Computed values

| crystal | space group | case | method | result |
|---|---|---|---|---|
| IrO₄Ta | C2/m, #12 | - | GGA-PBEsol | mean atomic volume 13.1 Å³/atom |
| Al₃Ba₂Ga₄Mg | P-4m2, #115 | - | r²SCAN+SOC | mean density of states in a window of roughly ±0.4 eV centred on EF 0.291 states/eV per atom |
| ordered Pt₂AgSe₀.₅S₂.₅ | Cm, #8 | - | GGA-PBEsol | G_VRH 24.58 GPa; aggregate Young's modulus Y (VRH) 66.43 GPa; maximum phonon frequency at Γ (simulation cell) 360.2 cm-1; mixing energy relative to Pt₂AgSe₃ and Pt₂AgS₃ in the P-3m1 structure 3.101 meV/atom; Poisson's ratio νH in the Hill approximation 0.351; vL (polycrystal) 3.389 km/s |
| F₂MgMn₂O₈P₂ | P-1, #2 | neutral missing Mn atom (site 2 of 2), simulation box of 30 atoms | r2SCAN meta-GGA | total spin moment ms of the cell 3 μ_B; largest local spin magnetic moment μ_spin 3.385 μ_B |
| TaNb3N4 | Pmm2 | V substituting for Nb (site 2 of 3), 16.7% V | r²SCAN+rVV10 | mean density of states in a window of roughly ±0.4 eV centred on EF 0.214 states/eV per atom |
| MoSi₄Ti | C2/m, #12 | (100)-oriented surface, 13.5 Å thin film | rev-vdW-DF2 | calculated energy band gap 0.00 eV |
| AlCoNb | Pnma, #62 | (001)-oriented surface, 10.9 Å thin film | HSE06 hybrid DFT | calculated energy band gap 0.00 eV |
| Pt₃S₂Te₄ | - | 2D form | SCAN | conduction band minimum below the vacuum level 4.26 eV |